Computed values

GW (G₀W₀@HSE06) predicts that AgBS2 in P21 has a calculated energy band gap of 2.48 eV. SOGGA11 predicts that Hg3ZnTe4 in Amm2 has a calculated energy band gap of 0.37 eV. mBEEF gives Pb2MgSSe2 in Imm2, no. 44 a calculated energy band gap of 0.92 eV. LDA predicts that AgMgSn in I4mm, no. 107 has a calculated energy band gap of 0.00 eV. PBEsol0 predicts that Al5P3Sb2 in R3m, no. 160 has a calculated energy band gap of 1.32 eV. HISS predicts that In3GaAsPSb2 in Cm (-0.5% biaxial strain in the (001) plane) has a calculated energy band gap of 0.53 eV. HSE06 gives LaZnCu4 in F-43m, no. 216 (lattice parameters set to LaAuCu4 values) a calculated energy band gap of 0.00 eV. HSE06 gives MgLuAu2Zn2 in P-3m1, no. 164 (lattice parameters set to MgLaAu2Zn2 values) a calculated energy band gap of 0.00 eV.